crystal & space group & case & functional & remark & phonon frequency (below which 50% of the heat is carried) [THz] & phonon mean free path (below which 50% of the heat is carried) [nm] \\
\hline
4H-SiC & - & iron at an interstitial site, 4H polytype, charge -2, no free-carrier scattering, 1e20 defects/cm³, 300 K, relaxation-time approximation & HSE06 (partly with r2SCAN force constants) + T-matrix and Boltzmann transport & the same calculation in r2SCAN missed its lab check on dopants that give free carriers; the defect's scattering is probably a little low; from a small supercell, whose images affect the defect strongly & 2.6 & 1400 \\
wurtzite AlN & P6$_3$mc & molybdenum at the aluminum position, charge +1, 2 unpaired electrons, no free-carrier scattering, 1e20 defects/cm³, 300 K, relaxation-time approximation & PBEsol (partly with r2SCAN force constants) + T-matrix and Boltzmann transport & the same calculation in r2SCAN missed its lab check on dopants that give free carriers; the defect's scattering is probably a little low; leaves out scattering by the defect's spin or reorientation & 5.8 & 73 \\